Simulation summary

ordered Ba<sub>0.5</sub>Sr<sub>0.5</sub>Po (space group P4/mmm) was studied in HSE06, where its isotropic shear modulus μ (Hill approximation) equals 17.18 GPa, its modulus of elasticity (Hill average) equals 42.45 GPa, its enthalpy of mixing ΔH<sub>mix</sub> from the Fm-3m end members BaPo and SrPo equals 19.00 meV per atom, its Voigt-Reuss-Hill Poisson ratio ν<sub>VRH</sub> equals 0.236, its longitudinal wave velocity of the polycrystalline aggregate equals 2.840 km s⁻¹ and its v<sub>t</sub> (polycrystal) equals 1.670 km s⁻¹.
Within PET-OMat-S (machine-learned potential), InAu<sub>6</sub>Ag<sub>2</sub>Sb (space group C2) is found to have an isotropic shear modulus μ (Hill approximation) of 11.80 GPa, a modulus of elasticity (Hill average) of 34.03 GPa, a max. Γ phonon freq. (computed cell) of 132.4 cm⁻¹, an enthalpy of mixing ΔH<sub>mix</sub> from the C2/c end members AgAu<sub>3</sub>Sb and AgAu<sub>3</sub>In of 1.698 meV per atom, a Voigt-Reuss-Hill Poisson ratio ν<sub>VRH</sub> of 0.443 and a longitudinal wave velocity of the polycrystalline aggregate of 2.837 km s⁻¹.
HgZn<sub>5</sub>Cd<sub>2</sub>S<sub>2</sub>Te<sub>6</sub> (space group Amm2) was studied in Stillinger-Weber (force field), where its isotropic shear modulus μ (Hill approximation) equals 23.48 GPa, its modulus of elasticity (Hill average) equals 62.09 GPa, its max. Γ phonon freq. (computed cell) equals 408.3 cm⁻¹, its enthalpy of mixing ΔH<sub>mix</sub> from the Pmm2 end members CdHg<sub>3</sub>STe<sub>3</sub> and CdZn<sub>3</sub>STe<sub>3</sub> equals 1.604 meV per atom, its Voigt-Reuss-Hill Poisson ratio ν<sub>VRH</sub> equals 0.322 and its longitudinal wave velocity of the polycrystalline aggregate equals 3.905 km s⁻¹.
PtCo<sub>3</sub>Sc<sub>2</sub> (space group R-3m) was studied in MACE-MPA-0 (machine-learned potential), where its isotropic shear modulus μ (Hill approximation) equals 58.97 GPa, its modulus of elasticity (Hill average) equals 157.2 GPa, its single-crystal elastic constant C11 equals 249.1 GPa, its single-crystal elastic constant C12 equals 129.9 GPa, its single-crystal elastic constant C13 equals 111.1 GPa and its single-crystal elastic constant C33 equals 216.2 GPa.
Within SevenNet-0 (machine-learned potential), Al<sub>6</sub>MnSi<sub>2</sub> (space group P-62m) is found to have an isotropic shear modulus μ (Hill approximation) of 14.99 GPa, a modulus of elasticity (Hill average) of 42.10 GPa, a single-crystal elastic constant C11 of 107.6 GPa, a single-crystal elastic constant C12 of 74.40 GPa, a single-crystal elastic constant C13 of 65.43 GPa and a single-crystal elastic constant C33 of 70.49 GPa.
Within MACE-MPA-0 (machine-learned potential), HfSr<sub>6</sub>O<sub>8</sub> (space group Fm-3m) is found to have an isotropic shear modulus μ (Hill approximation) of 53.82 GPa, a modulus of elasticity (Hill average) of 132.3 GPa, a single-crystal elastic constant C11 of 153.1 GPa, a single-crystal elastic constant C12 of 45.62 GPa, a single-crystal elastic constant C44 of 53.87 GPa and a Voigt-Reuss-Hill Poisson ratio ν<sub>VRH</sub> of 0.229.
Within Stillinger-Weber (force field), Zn<sub>4</sub>HgS<sub>2</sub>Te<sub>3</sub> (space group Cm) is found to have an isotropic shear modulus μ (Hill approximation) of 28.86 GPa, a modulus of elasticity (Hill average) of 77.29 GPa, a Voigt-Reuss-Hill Poisson ratio ν<sub>VRH</sub> of 0.339, a longitudinal wave velocity of the polycrystalline aggregate of 4.494 km s⁻¹, a v<sub>t</sub> (polycrystal) of 2.219 km s⁻¹ and an elastic Debye temperature θ<sub>D</sub> of 251.2 K.
Nb2MoSi (space group P42/mmc) was studied in PET-OMat-S (machine-learned potential), where its isotropic shear modulus μ (Hill approximation) equals 95.47 GPa, its modulus of elasticity (Hill average) equals 246.6 GPa, its single-crystal elastic constant C11 equals 343.1 GPa, its single-crystal elastic constant C12 equals 137.3 GPa, its single-crystal elastic constant C13 equals 108.8 GPa and its single-crystal elastic constant C33 equals 377.6 GPa.
ZnCo<sub>4</sub> (space group I4/m) was studied in MACE-MPA-0 (machine-learned potential), where its isotropic shear modulus μ (Hill approximation) equals 66.03 GPa, its modulus of elasticity (Hill average) equals 175.4 GPa, its single-crystal elastic constant C11 equals 245.6 GPa, its single-crystal elastic constant C12 equals 124.3 GPa, its single-crystal elastic constant C13 equals 144.7 GPa and its single-crystal elastic constant C33 equals 217.7 GPa.
Zn<sub>4</sub>Pd<sub>2</sub>Y (space group P4<sub>2</sub>/mnm) was studied in PET-OMat-S (machine-learned potential), where its isotropic shear modulus μ (Hill approximation) equals 22.98 GPa, its modulus of elasticity (Hill average) equals 63.74 GPa, its single-crystal elastic constant C11 equals 111.7 GPa, its single-crystal elastic constant C12 equals 81.26 GPa, its single-crystal elastic constant C13 equals 80.20 GPa and its single-crystal elastic constant C33 equals 147.0 GPa.
Ga<sub>2</sub>Ca<sub>8</sub>Si (space group C2/m) was studied in MACE-MPA-0 (machine-learned potential), where its isotropic shear modulus μ (Hill approximation) equals 14.42 GPa, its modulus of elasticity (Hill average) equals 36.60 GPa, its Voigt-Reuss-Hill Poisson ratio ν<sub>VRH</sub> equals 0.269, its longitudinal wave velocity of the polycrystalline aggregate equals 4.316 km s⁻¹, its v<sub>t</sub> (polycrystal) equals 2.425 km s⁻¹ and its elastic Debye temperature θ<sub>D</sub> equals 258.4 K.
Within PET-OMat-S (machine-learned potential), InMoO<sub>4</sub> (space group P2<sub>1</sub>/c) is found to have an isotropic shear modulus μ (Hill approximation) of 62.97 GPa, a modulus of elasticity (Hill average) of 165.7 GPa, a Voigt-Reuss-Hill Poisson ratio ν<sub>VRH</sub> of 0.316, a longitudinal wave velocity of the polycrystalline aggregate of 6.179 km s⁻¹, a v<sub>t</sub> (polycrystal) of 3.204 km s⁻¹ and an elastic Debye temperature θ<sub>D</sub> of 461.3 K.
PdSeO<sub>3</sub> (space group C2/m) was studied in rVV10, where its isotropic shear modulus μ (Hill approximation) equals 15.23 GPa, its modulus of elasticity (Hill average) equals 40.36 GPa and its Voigt-Reuss-Hill Poisson ratio ν<sub>VRH</sub> equals 0.325.
BiSrK (space group P4/nmm) was studied in LDA, where its isotropic shear modulus μ (Hill approximation) equals 6.22 GPa, its modulus of elasticity (Hill average) equals 16.71 GPa, its single-crystal elastic constant C11 equals 30.04 GPa, its single-crystal elastic constant C12 equals 5.56 GPa, its single-crystal elastic constant C13 equals 15.12 GPa and its single-crystal elastic constant C33 equals 30.88 GPa.
Ni<sub>4</sub>PdCo<sub>3</sub> (space group R3m) was studied in EAM (force field), where its isotropic shear modulus μ (Hill approximation) equals 66.24 GPa, its modulus of elasticity (Hill average) equals 176.3 GPa, its single-crystal elastic constant C11 equals 284.4 GPa, its single-crystal elastic constant C12 equals 128.4 GPa, its single-crystal elastic constant C13 equals 107.7 GPa and its single-crystal elastic constant C33 equals 306.6 GPa.
La<sub>6</sub>PAs<sub>5</sub> (space group C2/m) was studied in SevenNet-l3i5 (machine-learned potential), where its isotropic shear modulus μ (Hill approximation) equals 33.14 GPa, its modulus of elasticity (Hill average) equals 85.28 GPa, its Voigt-Reuss-Hill Poisson ratio ν<sub>VRH</sub> equals 0.287, its longitudinal wave velocity of the polycrystalline aggregate equals 4.353 km s⁻¹, its v<sub>t</sub> (polycrystal) equals 2.381 km s⁻¹ and its elastic Debye temperature θ<sub>D</sub> equals 256.3 K.
Within MACE-MPA-0 (machine-learned potential), Cu<sub>6</sub>Pt<sub>7</sub>NiCo<sub>2</sub> (space group P1) is found to have an isotropic shear modulus μ (Hill approximation) of 51.75 GPa, a modulus of elasticity (Hill average) of 142.4 GPa, a max. Γ phonon freq. (computed cell) of 238.1 cm⁻¹, an enthalpy of mixing ΔH<sub>mix</sub> from the Cm end members CoNi<sub>4</sub>Cu<sub>3</sub> and CoPt<sub>4</sub>Cu<sub>3</sub> of -4.518 meV per atom, a Voigt-Reuss-Hill Poisson ratio ν<sub>VRH</sub> of 0.376 and a longitudinal wave velocity of the polycrystalline aggregate of 4.198 km s⁻¹.
Within PBEsol, AlAgSeS (space group I2<sub>1</sub>2<sub>1</sub>2<sub>1</sub>) (remark: doubtful: the cell is unstable against strain in DFT) is found to have an isotropic shear modulus μ (Hill approximation) of 15.38 GPa, a modulus of elasticity (Hill average) of 42.86 GPa, a Voigt-Reuss-Hill Poisson ratio ν<sub>VRH</sub> of 0.393, a longitudinal wave velocity of the polycrystalline aggregate of 4.369 km s⁻¹, a v<sub>t</sub> (polycrystal) of 1.832 km s⁻¹ and an elastic Debye temperature θ<sub>D</sub> of 219.2 K.
ZrHfBa<sub>4</sub>O<sub>8</sub> (space group Cmmm) was studied in SevenNet-l3i5 (machine-learned potential), where its isotropic shear modulus μ (Hill approximation) equals 59.25 GPa, its modulus of elasticity (Hill average) equals 150.3 GPa, its max. Γ phonon freq. (computed cell) equals 748.2 cm⁻¹, its enthalpy of mixing ΔH<sub>mix</sub> from the I4/mmm end members Ba<sub>2</sub>ZrO<sub>4</sub> and Ba<sub>2</sub>HfO<sub>4</sub> equals -0.524 meV per atom, its Voigt-Reuss-Hill Poisson ratio ν<sub>VRH</sub> equals 0.268 and its longitudinal wave velocity of the polycrystalline aggregate equals 5.372 km s⁻¹.
Al<sub>5</sub>Ga<sub>2</sub>P<sub>5</sub>As<sub>2</sub> (space group Cm) was studied in GFN1-xTB (tight binding), where its isotropic shear modulus μ (Hill approximation) equals 35.68 GPa, its modulus of elasticity (Hill average) equals 90.86 GPa, its Voigt-Reuss-Hill Poisson ratio ν<sub>VRH</sub> equals 0.273 and its Vickers hardness H<sub>V</sub> from an empirical formula equals 5.387 GPa.
Pt<sub>5</sub>PdW<sub>2</sub> (space group C222) was studied in MACE-MPA-0 (machine-learned potential), where its isotropic shear modulus μ (Hill approximation) equals 111.5 GPa, its modulus of elasticity (Hill average) equals 296.8 GPa, its max. Γ phonon freq. (computed cell) equals 193.2 cm⁻¹, its enthalpy of mixing ΔH<sub>mix</sub> from the I4/mmm end members WPd<sub>3</sub> and WPt<sub>3</sub> equals -17.55 meV per atom, its Voigt-Reuss-Hill Poisson ratio ν<sub>VRH</sub> equals 0.331 and its longitudinal wave velocity of the polycrystalline aggregate equals 4.760 km s⁻¹.
Within MACE-MPA-0 (machine-learned potential), AlSc<sub>3</sub>Se<sub>4</sub>Te<sub>2</sub> (space group C2) is found to have an isotropic shear modulus μ (Hill approximation) of 24.79 GPa, a modulus of elasticity (Hill average) of 60.33 GPa, a max. Γ phonon freq. (computed cell) of 273.1 cm⁻¹, an enthalpy of mixing ΔH<sub>mix</sub> from the Immm end members Sc<sub>2</sub>Se<sub>2</sub>Te and Al<sub>2</sub>Se<sub>2</sub>Te of 15.26 meV per atom, a Voigt-Reuss-Hill Poisson ratio ν<sub>VRH</sub> of 0.217 and a longitudinal wave velocity of the polycrystalline aggregate of 3.885 km s⁻¹.
Within LDA, Pb5CdS6 (space group C2/m) is found to have an isotropic shear modulus μ (Hill approximation) of 32.13 GPa, a modulus of elasticity (Hill average) of 83.15 GPa, a Voigt-Reuss-Hill Poisson ratio ν<sub>VRH</sub> of 0.294, a longitudinal wave velocity of the polycrystalline aggregate of 3.802 km s⁻¹ and a v<sub>t</sub> (polycrystal) of 2.054 km s⁻¹.
Within PET-OMat-S (machine-learned potential), PtPd<sub>3</sub>Y<sub>6</sub>La<sub>4</sub> (space group P1) is found to have an isotropic shear modulus μ (Hill approximation) of 21.61 GPa, a modulus of elasticity (Hill average) of 55.83 GPa, a max. Γ phonon freq. (computed cell) of 157.1 cm⁻¹, an enthalpy of mixing ΔH<sub>mix</sub> from the C2/m end members La<sub>2</sub>Y<sub>3</sub>Pt<sub>2</sub> and La<sub>2</sub>Y<sub>3</sub>Pd<sub>2</sub> of -0.718 meV per atom, a Voigt-Reuss-Hill Poisson ratio ν<sub>VRH</sub> of 0.292 and a longitudinal wave velocity of the polycrystalline aggregate of 3.318 km s⁻¹.